Simulation summary

When randomly placed Cl atoms on Al sites in Ru2Al3 (space group #139) (Al-site fraction 10%, overall site fraction 6.0/100) is calculated with PBEsol, the typical nearest-neighbour Cl–Cl separation is 3.19 Å, the typical distance d(Cl–Ru) to the closest Ru atom is 2.32 Å, the typical distance d(Cl–Al) to the closest Al atom is 2.68 Å, the typical nearest-neighbour Ru–Ru separation is 3.02 Å, the typical distance d(Ru–Al) to the closest Al atom is 2.50 Å and the typical nearest-neighbour Al–Al separation is 2.69 Å.